Calculated properties

| compound | case | method | remark | energy of the initial state relative to the neutral passivated site alone and H2O in the gas [eV] |
|---|---|---|---|---|
| unsaturated bond on a Si atom bonded to three O atoms, close to the interface of SiO2 on Si(110) | 4.3 Å into the amorphous SiO2 from interface 2, total charge 0, reaction: Si-H + H2O → Si-OH + H2 | r²SCAN+rVV10 | one path at one site in one model; may include a change elsewhere in the stack; the reactants have a lower arrangement; not checked against measurements | 0.14 |